Within GGA-PBEsol, Ni substituting for Al in zinc-blende AlP in F-43m (1 in 27) (remark: doubtful: the moment doesn't fit the electron count, so bands are partly filled on this k-mesh) is found to have a total spin magnetic moment of the cell of 1.25 Bohr magnetons and a largest local magnetic moment (spin contribution) of 0.493 Bohr magnetons.

Within r²SCAN+D3(BJ)-ATM, a neutral F-site vacancy (site 1 of 3) in a sheet of MgSb$_{2}$F$_{8}$ (33-atom cell) is found to have a total spin magnetic moment of the cell of 1 Bohr magnetons and a largest local magnetic moment (spin contribution) of 0.166 Bohr magnetons.

Within rVV10, a neutral Cl-site vacancy (1-fold site) in osmium(IV) chloride in No. 65 (30-atom cell) is found to have a total spin magnetic moment of the cell of 0.948 Bohr magnetons and a largest local magnetic moment (spin contribution) of 1.133 Bohr magnetons.

Within r²SCAN, I substituting for S (site 2 of 3) in Cu3PS4 in Pmn21 (1 in 16) is found to have a total spin magnetic moment of the cell of 1 Bohr magnetons and a largest local magnetic moment (spin contribution) of 0.203 Bohr magnetons.

Within PBEsol+SOC, Cr substituting for Nb in strontium aluminum niobate in No. 225 (1 in 4) is found to have a total spin magnetic moment of the cell of 0.999 Bohr magnetons, a largest local magnetic moment (spin contribution) of 1.022 Bohr magnetons and a highest atom-resolved orbital moment m$_{L}$ in absolute value of 0.203 Bohr magnetons.

Within GGA-PBEsol, Br substituting for O (next to 1 Fe) in K$_{2}$NaFeO$_{3}$ in No. 67 (1 in 12) is found to have a total spin magnetic moment of the cell of 1 Bohr magnetons and a largest local magnetic moment (spin contribution) of 3.391 Bohr magnetons.

The neutral F interstitial in yttrium orthoscandate in No. 148 (40-atom cell) was studied in DFT-LDA, where its total spin magnetic moment of the cell equals 1 Bohr magnetons and its largest local magnetic moment (spin contribution) equals 0.629 Bohr magnetons.

Co substituting for Ti in titania-II in No. 60 (25% Co) was studied in optPBE-vdW, where its total spin magnetic moment of the cell equals 1 Bohr magnetons and its largest local magnetic moment (spin contribution) equals 0.580 Bohr magnetons.